Calculated properties

Formula; Symmetry; Method; Calculated E_gap [eV]
Sc₂CaF₈; I-42m, No. 121; HSE06; 9.03